Simulation summary

Within DFT (PBEsol), Nb$_{2}$NiGe$_{2}$ (0 0 1) (space group C2/m) (film thickness 8.2 Å) is found to have a work function of 4.13 eV.
Pd$_{3}$Au$_{4}$ (0 1 0) (space group Immm) (film thickness 3.9 Å) was studied in DFT (PBEsol), where its work function equals 5.35 eV.
Within DFT-LDA, a (0001) surface slab of V$_{2}$Ru (approx. thickness: 13 Å, orientation: {111} (parent cubic basis), substitution: Nb for outermost V) is found to have a work function of 3.20 eV.
GaAl$_{5}$ (11$\bar{2}$0) (space group P$\bar{6}$m2) (film thickness 8.5 Å) was studied in optB88-vdW, where its work function equals 3.96 eV.
V$_{2}$Rh$_{3}$ (0 0 1) (space group Immm) (film thickness 6.9 Å) was studied in HSE06 hybrid DFT (remark: doubtful), where its work function equals 3.78 eV.
The (11-20) surface of Hf2CSe (space group R3m) (6.8 Å film) was studied in r2SCAN meta-GGA, where its work function equals 3.82 eV.
Within DFT (PBEsol), the (100) surface of SrAu2Sn2 (space group P4/nmm) (4.6 Å film) is found to have a work function of 3.51 eV.
ScCo$_{4}$Sn$_{2}$Ge$_{4}$ (1 0 0) (space group I$\bar{4}$2m) (film thickness 9.7 Å) was studied in DFT-LDA, where its work function equals 4.67 eV.
The (110) surface of Ge2C (space group I41/amd) (7.4 Å film) was studied in HISS, where its work function equals 5.39 eV.
Within DFT-LDA, the (001) surface of Ti2Sn (space group I4/mmm) (4.5 Å film) is found to have a work function of 3.58 eV.
Within DFT-LDA, Ni$_{7}$GaAs$_{2}$ (1 0 0) (space group I4/mmm) (film thickness 3.6 Å) (remark: doubtful: the cells may differ in a second way, such as a distortion that only some of them made, so their differences needn't come from the stated change) is found to have a work function of 4.82 eV.
Within vdW-DF3-opt1, MgRh$_{2}$In (1 1 0) (space group Fm$\bar{3}$m) (film thickness 8.9 Å) is found to have a work function of 4.55 eV.
Within optB86b-vdW, PtBi$_{2}$Se (11$\bar{2}$0) (space group R$\bar{3}$m) (film thickness 7.9 Å) is found to have a work function of 4.46 eV.
Zr$_{2}$Pd$_{2}$Au (0 0 1) (space group Cmcm) (film thickness 7.3 Å) was studied in BEEF-vdW, where its work function equals 4.16 eV.
Ti$_{2}$TaSi$_{2}$ (1 0 1) (space group P4/mbm) (film thickness 9.0 Å) was studied in DFT (PBEsol), where its work function equals 3.93 eV.
Within SOGGA, Co$_{3}$Ag$_{2}$Al (1 0 0) (space group C2/m) (film thickness 12.2 Å) is found to have a work function of 4.27 eV.
Within r2SCAN+SOC, TaMo$_{2}$CN$_{2}$ (11$\bar{2}$0) (space group P$\bar{6}$m2) (film thickness 8.7 Å) is found to have a work function of 4.50 eV.
BaMgGaSn$_{2}$ (1 0 0) (space group I$\bar{4}$m2) (film thickness 9.4 Å) was studied in DFT (PBEsol), where its work function equals 3.28 eV.
The (010) surface of Sc5MoN6 (space group C2/m) (14.0 Å film) was studied in r2SCAN+SOC, where its work function equals 2.55 eV.
A (110) surface slab of PtAl (ca. 9 Å thick, outermost aluminum exchanged for indium) was studied in DFT-LDA, where its work function equals 4.31 eV.
A (10$\bar{1}$0) surface slab of Ti$_{2}$Ge (ca. 12 Å thick, outermost titanium exchanged for nickel) was studied in r2SCAN meta-GGA, where its work function equals 5.07 eV.
Within HSE06 hybrid DFT, WMoGe$_{4}$ (0 1 0) (space group Cmmm) (film thickness 16.4 Å) is found to have a work function of 4.46 eV.
Within r2SCAN+SOC, Rb$_{2}$NbCl$_{6}$ (1 1 1) (space group Fm$\bar{3}$m) (film thickness 11.5 Å) is found to have a work function of 3.96 eV.
NbCo (0 1 0) (space group Pnma) (film thickness 4.0 Å) was studied in r2SCAN+rVV10, where its work function equals 4.57 eV.
Within HSE06 hybrid DFT, V$_{5}$Sn (1 0 0) (space group Cmmm) (film thickness 8.7 Å) is found to have a work function of 4.82 eV.
PdAg$_{3}$ (10$\bar{1}$0) (space group P6$_{3}$/mmc) (film thickness 9.8 Å) was studied in HSE06 hybrid DFT, where its work function equals 4.40 eV.
The (101) surface of TaNbC2 (space group I41/amd) (4.0 Å film) was studied in HSE06 hybrid DFT, where its work function equals 3.20 eV.
ScNiGa$_{2}$ (0 1 0) (space group Cmcm) (film thickness 4.7 Å) was studied in DFT (PBEsol), where its work function equals 3.74 eV.
Within DFT (PBEsol), TaW$_{6}$ (1 0 0) (space group I4/mmm) (film thickness 4.8 Å) is found to have a work function of 4.20 eV.
Within r2SCAN meta-GGA, Rh$_{2}$NiAl (1 1 0) (space group Fm$\bar{3}$m) (film thickness 10.4 Å) is found to have a work function of 4.77 eV.
Within r2SCAN meta-GGA, La$_{5}$Ag$_{4}$Sn (1 0 1) (space group P4/mmm) (film thickness 14.6 Å) is found to have a work function of 3.25 eV.
Within r2SCAN+D3(BJ), Rh$_{2}$Pd$_{3}$ (0001) (space group R$\bar{3}$m) (film thickness 11.1 Å) is found to have a work function of 5.28 eV.